1. hydroxylated monoclinic ZrO2(-111), with 4.5 bridging OH per nm², surface Zr atom (bonded to 6 O, and to Cl of the adsorbate; 1.2 Å below the adsorbate-free surface's top heavy atom) beside the adsorbed product of the step O-H* + TaCl5 → O-TaCl4* + HCl, coverage 0.75 per nm²: r2SCAN ΔSCF on r2SCAN+rVV10 geometries (remark: its lab check passed, but had no case like this; the product may have lower forms; less sure for a transition metal in a compound) Zr 3d5/2 CLS relative to the substrate component 0.32 eV, initial-state contribution to the substrate-referenced zirconium 3d5/2 binding-energy shift 0.29 eV, ΔBE_final(Zr 3d5/2) vs. substrate peak 0.03 eV